HSE06 run on monoclinic hafnium oxide in P21/c, monoclinic, In on the Hf site adjacent to N on the O site (In_Hf–N_O), charge +3, spin 1/2, on the O site with 3 Hf at a mean 2.08 Å, about C1 symmetry, nucleus: Hf with 7 O at 2.02 to 2.24 Å and 1 N at 2.58 Å, 2.58 Å from the atom with the most spin (remark: the isotropic part lacks core polarization) finished: ¹⁷⁷Hf principal hyperfine coupling constant (smallest in magnitude) = 13.4 MHz, hafnium-177 hyperfine interaction tensor eigenvalue with the middle absolute value = 14.3 MHz, principal component of A(¹⁷⁷Hf) with the largest absolute value = 17.0 MHz